{"formula": "TiSbSe", "sg": "Immm", "xc": "DFT (PBEsol)", "near-Fermi-level density of states (DOS, window half-width ≈ 0.4 eV) [states/eV per atom]": 0.348}
{"formula": "monoclinic strontium tantalum nitride (Sr2TaN3)", "sg": "C2/c", "xc": "DFT (PBEsol)", "calculated maximum gap around the Fermi energy [eV]": 2.410, "calculated E_LUMO − E_HOMO [eV]": 2.410}
{"formula": "hexagonal niobium aluminum tin carbide (Nb4AlSnC2)", "sg": "P-6m2", "xc": "r2SCAN meta-GGA", "lattice constant a [angstrom]": 3.177, "lattice parameter c [angstrom]": 13.92}
{"formula": "monoclinic SnGeSi4N8", "sg": "Pm", "xc": "MACE-MPA-0 (machine-learned potential)", "cell volume per atom [A^3/atom]": 12}
{"formula": "tetragonal platinum sulfide (PtS)", "sg": "P4_2/m", "case": "Lu dopant on a Pt site (site 1 of 3), 1/16 substitution", "xc": "DFT-LDA", "calculated E_LUMO − E_HOMO [eV]": 0.000}
{"formula": "Y2AuCuSi2", "sg": "P-6m2", "xc": "DFT (PBEsol)", "near-Fermi-level density of states (DOS, window half-width ≈ 0.2 eV) [states/eV per atom]": 0.455, "isotropic shear modulus μ (Hill approximation) [GPa]": 55.28, "E_Hill [GPa]": 141.2, "stiffness matrix element C11 [GPa]": 219.7, "stiffness matrix element C12 [GPa]": 79.29, "stiffness matrix element C13 [GPa]": 76.46}
{"formula": "hexagonal Sc4C2SbTe", "sg": "P-6m2", "case": "neutral Sb-on-Sc antisite (site 2 of 2), 32-atom host supercell, chemical potentials taken from the elemental phases", "xc": "HSE06 hybrid DFT", "remark": "doubtful: it includes the strain energy of another functional's geometry", "formation enthalpy [eV]": 3.7}
{"formula": "Pd2Cu7", "sg": "P-31m", "case": "(11-20) surface, 9.0 Å film", "xc": "r²SCAN+SOC", "calculated electronic band gap [eV]": 0.0}
{"formula": "YScAl4", "sg": "F-43m", "case": "Zr substituting for Sc, 1 in 8", "xc": "AM05", "remark": "doubtful: it includes the strain energy of another functional's geometry", "energy of substitution [eV]": -0.2}
{"formula": "orthorhombic cadmium mercury telluride (Cd2HgTe3)", "sg": "Cmc2_1", "case": "(1 0 0) face, film thickness 13.8 Å", "xc": "HSE06 hybrid DFT", "E_vac − E_CBM [eV]": 3.9}
{"formula": "K2Pd3Te4", "sg": "Fmmm", "xc": "r2SCAN meta-GGA", "cell volume per atom [A^3/atom]": 31}
{"formula": "(1 1 0) tetragonal Nb-Au-Ag compound NbAu2Ag surface", "sg": "P4/mmm", "case": "film thickness 6.1 Å", "xc": "DFT (PBEsol)", "work function φ [eV]": 4.7}